Task: estimate the r2SCAN+rVV10 on rev-vdW-DF2 geometries result for an ordered monolayer of the alkene C14H28 (Ge-H* + R-CH=CH2 → Ge-CH2CH2R*, R = dodecyl) on Ge(111) with every atop Ge site capped by one H atom (remark: this kind of calculation missed its lab check).
Answer: grafting density that minimizes the energy per molecule (candidates 3.61 and 4.81) 4.81 molecules/nm²

Q: What does r2SCAN+rVV10 give for the Mo(111)/w-Al₀.₈₆B₀.₁₄N(0001)/Mo(111) capacitor in short circuit (8 cation planes thick, ordered alloy with zigzag chains of the rarer cation, bcc Mo strained to fit the film, abrupt single-domain model, at the interface that the polarization points toward) (remark: not checked against measurements; the film reconstructed here)?
A: The surface density of contacts between the film's Al and the electrode's Mo is 23.3 per nm², the shortest contact distance between film Al and electrode Mo atoms is 2.59 Å and the avg. contact length, film Al to electrode Mo is 2.87 Å.

Task: estimate the DFT-HSE06 result for O on As's site next to S on As's site in zinc-blende GaAs (space group F-43m) (charge +1, spin 1/2, about Cs symmetry, nucleus: As with 4 Ga at 2.45 to 2.46 Å, 6.23 Å from the atom with the most spin, mean of 2 alike) (remark: this charge is never the stable one).
Answer: Voronoi spin population of the atom 0.018 electrons, s-projected spin magnetization within the atom's PAW sphere 0.002 electrons and atomic p spin population ρp (PAW sphere) 0.009 electrons

Q: What does DFT-r2SCAN give for an O atom (bonded to 1 In and 3 Ga at 1.81 to 2.28 Å) in non-crystalline In–Ga–Zn oxide with [In]:[Ga]:[Zn] = 2:3:1 (no defects, quench #8) (remark: such values missed their lab check; a learned potential made the glass)?
A: The oxygen-17 quadrupolar coupling C_Q is -2.16 MHz and the electric field gradient asymmetry parameter is 0.53.